With RPBE, we obtain for the (112) surface of NiCu6Ge (space group P4/mmm) an adsorption energy of intact H2 (RPBE) of -0.26 eV.
With RPBE, we obtain for a (100) slab of monoclinic Co2GaGe (space group P21) an adsorption energy of intact H2 (RPBE) of -0.45 eV.